DFT results

Calculations on polar orthorhombic (Pca21) ZrO2 with Ce on 12.5% of the cation sites (clamped to the polar phase's (111) plane at -2% biaxial strain, in its own lowest orientation, one quasi-random Zr28Ce4O64 cell) with HSE06 on r2SCAN+rVV10 geometries (remark: not checked against measurements) yield a computed E_gap (counting any defect levels) of 4.0 eV.
With DD-PBE0 on r2SCAN+rVV10 geometries, we obtain for anatase-structured TiO2–HfO2 ordered as a (001) superlattice (sublayers of 2 and 1 cation planes, respectively, stress-free C2/c structure) (remark: not checked against measurements) a computed E_gap of 4.0 eV.
With HSE06 on r2SCAN+rVV10 geometries, we obtain for Mg-doped polar orthorhombic ZrO2 (Pca2₁) with Mg on 6.25% of cation sites and charge-compensating vacancies on 3.12% of O sites ((001)-oriented film at 0% epitaxial strain, biaxial, one Zr30Mg2O62 special quasirandom structure, uniform switching through the Pbcm phase, oxygen ions passing through the cation planes) (remark: the polar phase is strongly distorted; includes an atom's hop to another site) a computed E_gap (at the transition state) of 4.9 eV.
Calculations on wurtzite ZnO co-doped with Li (16.7% of cation sites) and Sc (16.7% of cation sites) (cell relaxed to zero stress, single Zn32Li8Sc8O48 SQS, all units switched together via the layered hexagonal phase) with HSE06 on r2SCAN+rVV10 geometries yield a computed E_gap (at the transition state) of 2.8 eV.
With HSE06 on r2SCAN+rVV10 geometries, we obtain for wurtzite CaO alloyed with Zn, 8 Zn for Ca in 16 formula units (SQS, no configurational averaging, zero stress, space group: P1) (remark: not checked against measurements; the wurtzite cell's phonons weren't tested) a computed E_gap of 3.7 eV.
With r2SCAN+rVV10, we obtain for planar-constrained layered-hexagonal Al0.67Sc0.33N:P (P on 4.17% of anion sites) (zero pressure, one Al32Sc16P2N46 SQS) (remark: the same calculation in HSE06 missed its lab check) a computed E_gap (counting any defect levels) of 1.8 eV.
Calculations on sphalerite-structure ZnO:(Li,In) with 25 at.% Li and 25 at.% In relative to all cations (zero pressure, one Zn24Li12In12O48 SQS) with HSE06 on r2SCAN+rVV10 geometries (remark: this method missed its lab check) yield a computed E_gap (counting any defect levels) of 1.7 eV.
With HSE06 on r2SCAN+rVV10 geometries, we obtain for polar orthorhombic (Pca21) HfO2 with Nd on 6.25% of the cation sites and compensating vacancies on 1.56% of the O sites ((111) film at 0% biaxial strain, one quasi-random Hf30Nd2O63 cell, uniform polarization reversal through the tetragonal structure) (remark: the tetragonal structure is distorted; 4f levels left out) a computed E_gap (at the transition state) of 5.8 eV.
Calculations on tetragonal HfO2 (P42/nmc) in which lanthanum takes 12.5% of the metal sites by successively filling neighboring metal planes normal to the polar phase's c axis and is compensated by vacancies at 3.12% of the oxygen positions (σ = 0, Hf28La4O62 supercell) with HSE06 (remark: not checked against measurements; the tetragonal cell is distorted, and is tetragonal only on average) yield a computed E_gap (counting any defect levels) of 5.9 eV.
Calculations on perovskite BaZrO3 with 1 Bi for Ba and 1 Li for Ba in 8 formula units (lowest arrangement found, stress-free, space group P4mm) with DD-PBE0 on r2SCAN+rVV10 geometries (remark: not checked against measurements) yield a computed E_gap of 5.3 eV.
With PBEsol, we obtain for vacancy-compensated Ba-doped Hf0.5Zr0.5O2 in the antipolar Pbca structure, 6.25% Ba on cation sites, 3.12% V_O on O sites (epitaxial constraint: polar phase (111), biaxial strain +2%, orientation of lowest energy for this phase, 1 SQS, Hf15Zr15Ba2O62) (remark: not checked against measurements) a computed E_gap (counting any defect levels) of 3.8 eV.
With HSE06 on r2SCAN+rVV10 geometries, we obtain for Gd-doped polar orthorhombic Hf0.5Zr0.5O2 (Pca2₁) with Gd on 12.5% of cation sites and charge-compensating vacancies on 3.12% of O sites ((001) film, biaxial strain ε = 0%, one Hf14Zr14Gd4O62 quasirandom cell, lowest-lying unconstrained +P to −P path found, 32 f.u.) (remark: 4f levels left out) a computed E_gap (at the transition state) of 5.2 eV.
Calculations on wurtzite AlN co-doped with Ga (16.7% of cation sites) and Y (16.7% of cation sites) (stress-free, one Al32Ga8Y8N48 SQS, most favourable unconstrained ferroelectric reversal path identified in a cell of 48 f.u.) with HSE06 on r2SCAN+rVV10 geometries yield a computed E_gap (at the transition state) of 3.8 eV.
With HSE06 on r2SCAN+rVV10 geometries, we obtain for Sc-doped polar orthorhombic Hf0.75Zr0.25O2 (Pca2₁) with Sc on 6.25% of cation sites and charge-compensating vacancies on 1.56% of O sites (stress-free, one SQS (Hf23Zr7Sc2O63), homogeneous switching, polar layers become spacers and spacers become polar) (remark: another path to the same state is lower) a computed E_gap (at the transition state) of 5.4 eV.
With HSE06 on r2SCAN+rVV10 geometries, we obtain for a 6-layer stack of BN in Ab Ca Bc Ca Ab Bc stacking (bottom-up stacking notation, uppercase anions) (remark: not checked against measurements) a computed E_gap of 5.5 eV.
Calculations on wurtzite AlN co-doped with Mg (12.5% of cation sites) and W (4.17% of cation sites) (stress-free, one Al40Mg6W2N48 SQS, most favourable unconstrained ferroelectric reversal path identified in a cell of 48 f.u.) with HSE06 on r2SCAN+rVV10 geometries yield a computed E_gap (at the transition state) of 2.4 eV.
With HSE06 on r2SCAN+rVV10 geometries, we obtain for wurtzite Zn0.67Mg0.33O with Zr on 2.08% of the cation sites and compensating vacancies on 2.08% of the cation sites (stress-free, one quasi-random Zn30Mg16ZrO48 cell) (remark: this method missed its lab check) a computed E_gap (counting any defect levels) of 3.1 eV.
With rev-vdW-DF2, we obtain for a SnSSe (S-Sn-Se from the bottom) on ZrSe2 bilayer in AbC BcA stacking (stacking sequence read from the bottom up, capital letters denote anions, lattice-matched by strain) (remark: not checked against measurements; rough, as the gap is nearly or fully closed) a computed E_gap of 0.1 eV.
Calculations on polar orthorhombic ZrO2 (space group Pca2_1) with 6.25% of the cations replaced by La and 6.25% by Nb ((001)-oriented film at +2% epitaxial strain, biaxial, one Zr28La2Nb2O64 special quasirandom structure, uniform switching through the Pbcm phase, oxygen ions passing through the cation planes) with HSE06 on r2SCAN+rVV10 geometries yield a computed E_gap (at the transition state) of 4.4 eV.
Calculations on an SnS-type monolayer of PbSnSe2 (Sn and Se above, Pb and Se below) (polar initial guess, then relaxed) with HSE06 on r2SCAN+rVV10 geometries (remark: not checked against measurements) yield a computed E_gap of 1.6 eV.
With HSE06 on r2SCAN+rVV10 geometries, we obtain for polar orthorhombic (Pca21) ZrO2 with Mg on 3.12% of the cation sites and W on 3.12% of the cation sites (stress-free, one quasi-random Zr30MgWO64 cell, lowest unconstrained path found for polarization reversal in 32 formula units) a computed E_gap (at the transition state) of 4.5 eV.
Calculations on layered hexagonal (held flat) Al0.75Sc0.25N with Zr on 6.25% of the cation sites and compensating vacancies on 2.08% of the cation sites (clamped to the wurtzite phase's (0001) plane at 0% biaxial strain, one quasi-random Al32Sc12Zr3N48 cell) with PBEsol (remark: the same calculation in HSE06 missed its lab check) yield a computed E_gap (counting any defect levels) of 1.5 eV.
With r2SCAN, we obtain for La-doped polar orthorhombic HfO2 (Pca2₁) with La on 6.25% of cation sites and charge-compensating vacancies on 1.56% of O sites (film orientation (001), 0% biaxial strain, Hf30La2O63 simulation cell, one quasi-random structure) (remark: not checked against measurements) a computed E_gap (counting any defect levels) of 4.0 eV.
With HSE06 on r2SCAN+rVV10 geometries, we obtain for tetragonal (P42/nmc) Hf0.5Zr0.5O2 with Sr on 3.12% of the cation sites and W on 3.12% of the cation sites (stress-free, one quasi-random Hf15Zr15SrWO64 cell) (remark: not checked against measurements) a computed E_gap (counting any defect levels) of 4.3 eV.
Calculations on the polar Pca2₁ phase of Hf0.75Zr0.25O2 with 3.12 cat.% Si (stress-free, one SQS (Hf23Zr8SiO64), homogeneous switching, polar layers become spacers and spacers become polar) with HSE06 on r2SCAN+rVV10 geometries (remark: another path to the same state is lower) yield a computed E_gap (at the transition state) of 6.2 eV.
Calculations on GaN, layered hexagonal, buckling suppressed by constraint, cation-site dopants Be (8.33%) and Zr (8.33%) (zero pressure, one Ga40Be4Zr4N48 SQS) with r2SCAN (remark: the same calculation in HSE06 missed its lab check) yield a computed E_gap (counting any defect levels) of 1.9 eV.
With HSE06 on r2SCAN+rVV10 geometries, we obtain for wurtzite GaN co-doped with Be (16.7% of cation sites) and Ge (16.7% of cation sites) (stress-free, one Ga32Be8Ge8N48 SQS, most favourable unconstrained ferroelectric reversal path identified in a cell of 48 f.u.) a computed E_gap (at the transition state) of 3.1 eV.
With r2SCAN, we obtain for rocksalt-structured AlN with substitutional Sb at a cation fraction of 4.17% (zero pressure, one Al46Sb2N48 SQS) (remark: the same calculation in HSE06 missed its lab check) a computed E_gap (counting any defect levels) of 2.5 eV.
With optB86b-vdW, we obtain for a bilayer of WSiGeN4 (N-Si-N-W-N-Ge-N from the bottom) in AbBcBbA CaAbAaC stacking (bottom-up stacking notation, uppercase anions) (remark: not checked against measurements) a computed E_gap of 1.0 eV.
With HSE06 on r2SCAN+rVV10 geometries, we obtain for polar orthorhombic Hf0.5Zr0.5O2 (space group Pca2_1) with 3.12% of the cations replaced by Ge and 3.12% by Ti (cell relaxed to zero stress, single Hf15Zr15GeTiO64 SQS, all units switched together via the tetragonal structure) a computed E_gap (at the transition state) of 4.9 eV.
Calculations on polar orthorhombic HfO2 (space group Pca2_1) with 3.12% of the cations replaced by Mg and 6.25% by Nb (stress-free, one Hf29Nb2MgO64 SQS, most favourable unconstrained ferroelectric reversal path identified in a cell of 32 f.u.) with HSE06 on r2SCAN+rVV10 geometries yield a computed E_gap (at the transition state) of 4.7 eV.
With HSE06 on r2SCAN+rVV10 geometries, we obtain for monoclinic (P21/c) Hf0.75Zr0.25O2 with Ge on 6.25% of the cation sites (stress-free, one quasi-random Hf23Zr7Ge2O64 cell) (remark: not checked against measurements) a computed E_gap (counting any defect levels) of 5.3 eV.